Computed values

Crystal, Symmetry, Functional, Density of states at the Fermi level [per eV per atom]
La4InSn3, #25, r²SCAN, 0.61